DFT-r2SCAN run on Mg4Te3S [Pmm2] finished: shear modulus = 15 GPa, Young's modulus = 41 GPa
DFT-r2SCAN run on C4NbZr3 [Pm-3m] finished: shear modulus = 189 GPa, Young's modulus = 454 GPa
r²SCAN+D4 run on CdSb2 [P-3m1] finished: shear modulus = 20 GPa, Young's modulus = 54 GPa
DFT-PBEsol run on Au4Rb3 [Cmcm] finished: shear modulus = 12 GPa, Young's modulus = 30 GPa
DFT-r2SCAN run on Be4MgNi5 [P4/mmm] finished: shear modulus = 104 GPa, Young's modulus = 257 GPa
DFT-r2SCAN run on V5C2 [C2/c] finished: shear modulus = 127 GPa, Young's modulus = 329 GPa
DFT-r2SCAN run on LaSi4Sr [I-4m2] finished: shear modulus = 48 GPa, Young's modulus = 117 GPa
r²SCAN+U run on alpha-Mn3O4 finished: shear modulus = 50 GPa, Young's modulus = 133 GPa
r²SCAN+rVV10 run on Ba6BiP3 [Pmn21] finished: shear modulus = 11 GPa, Young's modulus = 30 GPa
DFT-r2SCAN run on NbO4Ta [P21] finished: shear modulus = 88 GPa, Young's modulus = 236 GPa
DFT-r2SCAN run on Na5O6Re [C2/m] finished: shear modulus = 45 GPa, Young's modulus = 110 GPa
DFT-r2SCAN run on FeN2Zr4 [Cmcm] finished: shear modulus = 109 GPa, Young's modulus = 270 GPa